1. undercoordinated Si site (one dangling bond, three bonds to Si) occupied by P instead of Si near the interface between a film of HfSiO4 and its Si(001) substrate, distance from interface 1 0.7 Å, within Si, upper (001) face adjoining HfSiO4: DFT-r2SCAN (remark: one site in one model; not checked against measurements) passivation reaction energy (negative if exothermic) exchanging atoms with black P and Si (Fermi level at mid-gap of Si) -1.40 eV